DFT results

Within DFT (PBEsol), RbKP$_6$ [P4/mcc, #124] is found to have a formation enthalpy of 0.2 eV/atom.